Calculated properties

Task: estimate the r2SCAN on HSE06 geometries result for a substitutional Ca impurity at the Al site (Ca_Al) in α-Al2O3 (charge +1, spin 1, about C1 symmetry, nucleus: Al with 6 O at 1.80 to 2.12 Å, 2.12 Å from the atom with the most spin).
Answer: ²⁷Al C_Q -6.66 MHz and ∫(ρ↑ − ρ↓) dV over the atom's Voronoi cell -0.005 electrons

Task: estimate the DD-PBE0 on HSE06 geometries result for a Ca–Ga defect pair (Ca_Al–Ga_Al) in AlN (charge +1, spin 1, about C1 symmetry, nucleus: Al with 4 N at 1.85 to 1.90 Å, 1.9 Å from the atom with the most spin).
Answer: ²⁷Al C_Q 6.41 MHz and ∫(ρ↑ − ρ↓) dV over the atom's Voronoi cell -0.005 electrons